First-principles data

Cu₃SbS₄ (space group P4̄3m) was studied in PET-OMAD-S (machine-learned potential), where its bulk modulus equals 77 GPa.